Calculated properties

compound, case, theory, remark, result
elementary step AlClI2* + * → AlI2* + Cl* on Al3Ti(110) with Al termination, -, harmonic transition-state theory on optB88-vdW//rev-vdW-DF2, the same calculation in rev-vdW-DF2 missed its lab check on barriers, "log10 of the forward rate coefficient in s⁻¹ at 200 °C 10.9; log10 of the forward rate coefficient in s⁻¹ at 300 °C 11.2; log10 of the forward rate coefficient in s⁻¹ at 400 °C 11.5; log10 kb (s⁻¹ per site, unit coverages) at 300 °C 11.9; log10 of the reactive sticking probability at 300 °C 0.0"
scission of chemisorbed Rh(C2H5) into adsorbed Rh and adsorbed C2H5 on Al/Rh-terminated RhAl(110), -, harmonic transition-state theory on RPBE//rev-vdW-DF2, -, "log10 of the forward rate coefficient in s⁻¹ at 200 °C 2.3; log10 of the forward rate coefficient in s⁻¹ at 300 °C 4.2; log10 of the forward rate coefficient in s⁻¹ at 400 °C 5.5; log10 kb (s⁻¹ per site, unit coverages) at 300 °C 8.4"
reaction Mo((CH3)3CN)2* → Mo(CH3C(CH2)(CH3)N)((CH3)3CN)* + H* on Mo(321), -, harmonic transition-state theory on RPBE//rev-vdW-DF2, -, "log10 of the forward rate coefficient in s⁻¹ at 200 °C 8.8; log10 of the forward rate coefficient in s⁻¹ at 300 °C 9.5; log10 of the forward rate coefficient in s⁻¹ at 400 °C 10.0; log10 kb (s⁻¹ per site, unit coverages) at 300 °C -0.2"
reaction NiCp2* → Ni(cyclo[CCHCHCHCH])(Cp)* + H* on Ni/Si-terminated NiSi(111) precovered with 1.3 (Cp) per nm², in-plane cell area 1.54 nm², harmonic transition-state theory on optB88-vdW//rev-vdW-DF2, "the same calculation in rev-vdW-DF2 missed its lab check on clean surfaces' barriers; may be too fast, as any rise to the separated fragments isn't counted", log10 of the forward rate coefficient in s⁻¹ at 200 °C 7.5; log10 of the forward rate coefficient in s⁻¹ at 300 °C 8.7; log10 of the forward rate coefficient in s⁻¹ at 400 °C 9.5
CH3C_ads → CH2C_ads + H_ads on silicon-terminated TiSi2(111) with the C54 structure, -, harmonic transition-state theory on RPBE//rev-vdW-DF2, -, "log10 of the forward rate coefficient in s⁻¹ at 200 °C 5.4; log10 of the forward rate coefficient in s⁻¹ at 300 °C 6.6; log10 of the forward rate coefficient in s⁻¹ at 400 °C 7.4; log10 kb (s⁻¹ per site, unit coverages) at 300 °C 9.1"
BH2F* → BHF* + H* on Rh(111), -, harmonic transition-state theory on RPBE//rev-vdW-DF2, "the path may rise further; only an estimate, as no saddle converged; further bonds break past the saddle", "log10 of the forward rate coefficient in s⁻¹ at 200 °C 12.3; log10 of the forward rate coefficient in s⁻¹ at 300 °C 12.3; log10 of the forward rate coefficient in s⁻¹ at 400 °C 12.2; log10 kb (s⁻¹ per site, unit coverages) at 300 °C 6.8; log10 of the reactive sticking probability at 300 °C -1.7"
CH2OH* → CH2* + OH* on Si-terminated tetragonal MoSi2(112), -, harmonic transition-state theory on RPBE//rev-vdW-DF2, -, "log10 of the forward rate coefficient in s⁻¹ at 200 °C 0.8; log10 of the forward rate coefficient in s⁻¹ at 300 °C 2.8; log10 of the forward rate coefficient in s⁻¹ at 400 °C 4.2; log10 kb (s⁻¹ per site, unit coverages) at 300 °C -8.3"
surface step Ru(CH3C(CH)C(CH2)CH3)(CO)3* → Ru(CO)3* + CH3C(CH)C(CH2)CH3* on the Ru(0001) surface, -, harmonic transition-state theory on r2SCAN+rVV10//rev-vdW-DF2, the same calculation in rev-vdW-DF2 missed its lab check on barriers, "log10 of the forward rate coefficient in s⁻¹ at 200 °C 11.4; log10 of the forward rate coefficient in s⁻¹ at 300 °C 11.6; log10 of the forward rate coefficient in s⁻¹ at 400 °C 11.8; log10 kb (s⁻¹ per site, unit coverages) at 300 °C 6.3"
reaction MoI* → Mo* + I* on Mo/N-terminated β-Mo2N(001), -, harmonic transition-state theory on RPBE//rev-vdW-DF2, -, "log10 of the forward rate coefficient in s⁻¹ at 200 °C 11.5; log10 of the forward rate coefficient in s⁻¹ at 300 °C 11.7; log10 of the forward rate coefficient in s⁻¹ at 400 °C 11.8; log10 kb (s⁻¹ per site, unit coverages) at 300 °C 10.8"
dissociation step *CCHCH(C)O → *CCHCHO + *C on the (111) facet of Ir, -, harmonic transition-state theory on rev-vdW-DF2, this method missed its lab check on barriers, "log10 of the forward rate coefficient in s⁻¹ at 200 °C 7.6; log10 of the forward rate coefficient in s⁻¹ at 300 °C 8.6; log10 of the forward rate coefficient in s⁻¹ at 400 °C 9.3; log10 kb (s⁻¹ per site, unit coverages) at 300 °C 0.8"
the reaction P2* → 2 P* on Al-terminated θ-CuAl2(001), -, harmonic transition-state theory on r2SCAN+rVV10//rev-vdW-DF2, the same calculation in rev-vdW-DF2 missed its lab check on barriers; the surface itself rearranges, log10 of the forward rate coefficient in s⁻¹ at 200 °C 12.0; log10 of the forward rate coefficient in s⁻¹ at 300 °C 12.1; log10 of the forward rate coefficient in s⁻¹ at 400 °C 12.2
the reaction AlCl2F* → AlCl2* + F* on Al/Ir-terminated IrAl(110), -, harmonic transition-state theory on r2SCAN+rVV10//rev-vdW-DF2, the same calculation in rev-vdW-DF2 missed its lab check on barriers; the saddle is mainly another motion than the bond's breaking, "log10 of the forward rate coefficient in s⁻¹ at 200 °C 0.7; log10 of the forward rate coefficient in s⁻¹ at 300 °C 2.9; log10 of the forward rate coefficient in s⁻¹ at 400 °C 4.4; log10 kb (s⁻¹ per site, unit coverages) at 300 °C 10.0; log10 of the reactive sticking probability at 300 °C 0.0"
elementary step SiH2I2* + * → SiH2I* + I* on TaSi2(10-12) with Si termination, -, harmonic transition-state theory on optB88-vdW//rev-vdW-DF2, the same calculation in rev-vdW-DF2 missed its lab check on barriers; it probably has a faster way to split, log10 of the forward rate coefficient in s⁻¹ at 200 °C 9.3; log10 of the forward rate coefficient in s⁻¹ at 300 °C 9.8; log10 of the forward rate coefficient in s⁻¹ at 400 °C 10.1; log10 of the reactive sticking probability at 300 °C 0.0
elementary step CCHCHCCHC* + * → CCHCHC* + CHC* on Co(0001), -, harmonic transition-state theory on RPBE//rev-vdW-DF2, "the saddle has no imaginary mode on a rigid slab; the barrier may be too low, as DFT didn't follow the whole path", "log10 of the forward rate coefficient in s⁻¹ at 200 °C 3.0; log10 of the forward rate coefficient in s⁻¹ at 300 °C 4.9; log10 of the forward rate coefficient in s⁻¹ at 400 °C 6.2; log10 kb (s⁻¹ per site, unit coverages) at 300 °C 4.1"
hydrogen transfer from adsorbed SiH2N(C(CH3)(NCH3))(CH3) to the Si-terminated (011) face of IrSi (axis order b < a < c) to form SiHN(C(CH3)(NCH3))(CH3)* + H*, -, harmonic transition-state theory on r2SCAN+rVV10//rev-vdW-DF2, "the same calculation in rev-vdW-DF2 missed its lab check on barriers; the saddle has no imaginary mode on a rigid slab; the barrier may be too low, as DFT didn't follow the whole path", "log10 of the forward rate coefficient in s⁻¹ at 200 °C 9.0; log10 of the forward rate coefficient in s⁻¹ at 300 °C 9.8; log10 of the forward rate coefficient in s⁻¹ at 400 °C 10.3; log10 kb (s⁻¹ per site, unit coverages) at 300 °C 4.8"
CCCC* → CCC* + C* on Si-terminated PtSi(011) (b < a < c setting), -, harmonic transition-state theory on optB88-vdW//rev-vdW-DF2, the same calculation in rev-vdW-DF2 missed its lab check on barriers; the surface itself rearranges, "log10 of the forward rate coefficient in s⁻¹ at 200 °C -18.0; log10 of the forward rate coefficient in s⁻¹ at 300 °C -12.7; log10 of the forward rate coefficient in s⁻¹ at 400 °C -8.9; log10 kb (s⁻¹ per site, unit coverages) at 300 °C 7.3"
SiClCH2CHCH2* → SiCH2CHCH2* + Cl* on Co/Si-terminated CoSi(100), -, harmonic transition-state theory on rev-vdW-DF2, "this method missed its lab check on barriers; close to its periodic image, so may depend on the cell's size", "log10 of the forward rate coefficient in s⁻¹ at 200 °C 8.9; log10 of the forward rate coefficient in s⁻¹ at 300 °C 9.6; log10 of the forward rate coefficient in s⁻¹ at 400 °C 10.1; log10 kb (s⁻¹ per site, unit coverages) at 300 °C 11.8"
reaction Al(MeCp)I2* → AlI2* + (MeCp)* on Al/Sc-terminated Al3Sc(111), -, harmonic transition-state theory on rev-vdW-DF2, this method missed its lab check on barriers, "log10 of the forward rate coefficient in s⁻¹ at 200 °C 10.2; log10 of the forward rate coefficient in s⁻¹ at 300 °C 10.6; log10 of the forward rate coefficient in s⁻¹ at 400 °C 10.9; log10 kb (s⁻¹ per site, unit coverages) at 300 °C 7.7; log10 of the reactive sticking probability at 300 °C 0.0"
WO2F(ads) → WOF(ads) + O(ads) on Si-terminated tetragonal WSi2(112), -, harmonic transition-state theory on r2SCAN+rVV10//rev-vdW-DF2, "the same calculation in rev-vdW-DF2 missed its lab check on barriers; the saddle has no imaginary mode on a rigid slab; the surface itself rearranges; the barrier may be too low, as DFT didn't follow the whole path", log10 of the forward rate coefficient in s⁻¹ at 200 °C -0.4; log10 of the forward rate coefficient in s⁻¹ at 300 °C 1.9; log10 of the forward rate coefficient in s⁻¹ at 400 °C 3.5
reaction Ti(N(CH3)2)2Cl* → Ti(N(CH3)2)2* + Cl* on Al-terminated γ-TiAl(110), -, harmonic transition-state theory on rev-vdW-DF2, this method missed its lab check on barriers, "log10 of the forward rate coefficient in s⁻¹ at 200 °C 7.8; log10 of the forward rate coefficient in s⁻¹ at 300 °C 8.8; log10 of the forward rate coefficient in s⁻¹ at 400 °C 9.4; log10 kb (s⁻¹ per site, unit coverages) at 300 °C 11.9"
reaction cyclo[C(CH3)CH2CH2CH2CH2]* → cyclo[C(CH3)CH2CH2CH2CH]* + H* on Si-terminated ZrSi2(021) (axes c < a < b), -, harmonic transition-state theory on RPBE//rev-vdW-DF2, -, "log10 of the forward rate coefficient in s⁻¹ at 200 °C -2.2; log10 of the forward rate coefficient in s⁻¹ at 300 °C 0.3; log10 of the forward rate coefficient in s⁻¹ at 400 °C 2.1; log10 kb (s⁻¹ per site, unit coverages) at 300 °C 1.7"
the reaction cyclo[C(CF3)CHC(CF3)OSiHO]* → SiHOC(CF3)(CHC(CF3)(O))* on Cu(111), -, harmonic transition-state theory on r2SCAN+rVV10//rev-vdW-DF2, the same calculation in rev-vdW-DF2 missed its lab check on barriers, log10 of the forward rate coefficient in s⁻¹ at 200 °C 3.3; log10 of the forward rate coefficient in s⁻¹ at 300 °C 5.0; log10 of the forward rate coefficient in s⁻¹ at 400 °C 6.2; log10 of the reverse rate coefficient in s⁻¹ at 300 °C 11.8
"COH* dissociation to CO* + H* on Si-terminated RhSi(011), a MnP-type structure indexed with b < a < c", -, harmonic transition-state theory on optB88-vdW//rev-vdW-DF2, the same calculation in rev-vdW-DF2 missed its lab check on barriers, "log10 of the forward rate coefficient in s⁻¹ at 200 °C 10.7; log10 of the forward rate coefficient in s⁻¹ at 300 °C 11.1; log10 of the forward rate coefficient in s⁻¹ at 400 °C 11.3; log10 kb (s⁻¹ per site, unit coverages) at 300 °C -3.1"
the reaction CH2CHC* → CHCHC* + H* on Si-terminated Mo3Si(110), -, harmonic transition-state theory on r2SCAN+rVV10//rev-vdW-DF2, the same calculation in rev-vdW-DF2 missed its lab check on barriers, "log10 of the forward rate coefficient in s⁻¹ at 200 °C 5.4; log10 of the forward rate coefficient in s⁻¹ at 300 °C 6.7; log10 of the forward rate coefficient in s⁻¹ at 400 °C 7.7; log10 kb (s⁻¹ per site, unit coverages) at 300 °C 7.1"
the reaction WO(OH)Cl2* → WOCl2* + OH* on W(110), -, harmonic transition-state theory on optB88-vdW//rev-vdW-DF2, the same calculation in rev-vdW-DF2 missed its lab check on barriers; further bonds break past the saddle, "log10 of the forward rate coefficient in s⁻¹ at 200 °C 4.5; log10 of the forward rate coefficient in s⁻¹ at 300 °C 5.8; log10 of the forward rate coefficient in s⁻¹ at 400 °C 6.8; log10 kb (s⁻¹ per site, unit coverages) at 300 °C 5.5"